GaPd5P [P4/mmm] by r2SCAN, with independent particles → imaginary refractive index k of the film at 193 nm 1.48, Re(ñ) of the film at 193 nm 1.72
TcIr3Al4 [Pmmm] by DFT (r2SCAN) → mass per unit volume 12.04 g/cm3, energy relative to the most stable decomposition products 15 meV per atom, E_coh per atom 6.15 eV per atom, DOS at the Fermi level 0.25 per eV per atom
ReW2Ti [Immm], (001) slab by DFT (r2SCAN) → surface formation energy 3.2 J m⁻²
NbZrC2 [C2/m] by DFT (r2SCAN) → mass per unit volume 7.15 g/cm3, energy relative to the most stable decomposition products 13 meV per atom, E_coh per atom 7.66 eV per atom, DOS at the Fermi level 0.28 per eV per atom